{"compound": "Cd3 Se2 Te2 Zn1", "space_group": "P3m1, #156", "method": "PBEsol", "minimum optical phonon frequency ω_min at the Γ point (imaginary modes negative) [cm⁻¹]": 20.07}
{"compound": "YIn2N3", "space_group": "P-3m1", "system": "on the lattice of YSc2N3", "method": "PBE", "remark": "without LO-TO splitting", "top zone-centre optical mode [cm⁻¹]": 605}
{"compound": "rhombohedral BaTiO3", "system": "+1.6% biaxial strain in (10-10), no Poisson relaxation", "method": "WC", "remark": "doubtful", "hole effective mass (harmonic mean over directions) [m_e]": 1.335}
{"compound": "Au4 In2 Pd1 Sn1", "space_group": "Pmm2, #25", "method": "PET-OMat-S (machine-learned potential)", "cell volume per atom [Å3/atom]": 20.8}
{"compound": "ZnPb2O3", "system": "sheet", "method": "PBE", "theoretical band gap E_g [eV]": 1.93}
{"compound": "L10 MnPd", "method": "PBEsol", "maximum atom-resolved spin moment [μ_B]": 3.793, "experiment": "MnPd (CuAuI type, P4/mmm): ordered moment 4.4 μB (for Mn, 298 K, neutron diffraction)"}
{"compound": "Hf1 O4 Sn1", "space_group": "P-3m1, #164", "method": "PBE+D3(BJ)", "remark": "doubtful", "hole effective mass (harmonic mean over directions) [m_e]": 3.056}
{"compound": "1T-NiTe2", "system": "+2% (0001) biaxial strain", "method": "PBE+D3(BJ)", "minimum optical phonon frequency ω_min at the Γ point (imaginary modes negative) [cm⁻¹]": 73.07}
{"compound": "Fe3 Mn1 Ni5 Pt3", "space_group": "Pmmm, #47", "method": "LDA", "magnetic moment [μB per atom]": 1.37}
{"compound": "rock-salt BN", "method": "MACE-MPA-0 (machine-learned potential)", "remark": "doubtful: it includes the strain energy of another functional's geometry", "ΔH_f [eV/atom]": 0.49, "experiment": "BN (phase not stated): formation enthalpy -250.5 kJ/mol (298 K)"}
{"compound": "O8 Ti1 V2 W1", "space_group": "P2/m, #10", "method": "PBE", "near-Fermi-level density of states (DOS, window half-width ≈ 0.4 eV) [states/eV per atom]": 0.465, "spin polarisation of the electronic states near the Fermi level [%]": 78.42, "maximum atom-resolved spin moment [μ_B]": 1.391}
{"compound": "Ag1 Li1 Nb1 O6 Ta1", "space_group": "R3, #146", "method": "SevenNet-l3i5+D3(BJ) (machine-learned potential)", "remark": "without LO-TO splitting", "top zone-centre optical mode [cm⁻¹]": 750}
{"compound": "IrCu2Al", "space_group": "R3m", "method": "r2SCAN", "cell volume per atom [Å3/atom]": 12.8}
{"compound": "BaPbTi2O6", "space_group": "P4mm", "method": "PBE", "remark": "without LO-TO splitting", "top zone-centre optical mode [cm⁻¹]": 794}
{"compound": "TaRuCo2", "space_group": "P4/mmm", "method": "PBEsol", "remark": "without LO-TO splitting", "top zone-centre optical mode [cm⁻¹]": 239}
{"compound": "Mo2 N3 W1", "space_group": "C2/m, #12", "system": "+3% biaxial strain in (001), no Poisson relaxation", "method": "PET-MAD-S 1.6 (machine-learned potential)", "E_strain [meV/atom]": 36.74, "avg. in-plane stress (+ = tension) [GPa]": 18.67}